First-principles data

We ran r²SCAN on an O atom (bonded to 2 In and 1 Zn; to 3 In and 1 Zn without the defect; 1.77 Å from the defect) at interstitial H (charge +1; as a hydroxyl; nearest metals Ga at 2.7 Å, In at 2.7 Å, In at 2.8 Å, In at 2.9 Å and In at 3.0 Å) in amorphous 4:1:1 indium-gallium-zinc oxide (remark: such values missed their lab check; a learned potential made the glass; includes a lasting rearrangement of the glass) and found that its quadrupole coupling C_Q of ¹⁷O is 3.04 MHz and its field-gradient asymmetry η is 0.51.
When an O atom (bonded to 1 In and 3 Zn at 1.94 to 2.16 Å) in amorphous 2:1:3 indium-gallium-zinc oxide (non-defective cell, melt-quench realization 3) is calculated with HSE06 on r2SCAN geometries (remark: such values missed their lab check; a learned potential made the glass; the sign means little, as η is near 1), the quadrupole coupling C_Q of ¹⁷O is 1.92 MHz.
When an O atom (bonded to 2 In, 1 Ga and 1 Zn at 1.90 to 2.39 Å) in amorphous 2:1:2 indium-gallium-zinc oxide (non-defective cell, melt-quench realization 5) is calculated with HSE06 on r2SCAN geometries (remark: such values missed their lab check; a learned potential made the glass), the quadrupole coupling C_Q of ¹⁷O is -3.14 MHz.
When an O atom (bonded to 1 In and 2 Zn; to 2 In and 2 Zn without the defect; 3.73 Å from the defect) at interstitial H (charge +1; as a hydroxyl; nearest metals In at 2.6 Å, In at 2.6 Å, Zn at 2.7 Å, Zn at 2.7 Å and In at 3.0 Å) in amorphous 5:1:6 indium-gallium-zinc oxide is calculated with LAK on r2SCAN geometries (remark: such values missed their lab check; a learned potential made the glass), the quadrupole coupling C_Q of ¹⁷O is 5.62 MHz.